Calculated properties

Task: estimate the LDA on r2SCAN+rVV10 geometries result for a shorted capacitor of wurtzite Al0.67Sc0.33N (0001) between Pt(111) electrodes (8 cation planes thick, ordered alloy with zigzag chains of the rarer cation, fcc Pt strained to fit the film, abrupt single-domain model, polarized from bottom to top, with one N moved from the film's outermost layer into the electrode at the bottom interface, one per 55 Å², neutral cell) (remark: not checked against measurements; an electrode reconstructed).
Answer: net energy of relocating that N atom into the electrode 1.82 eV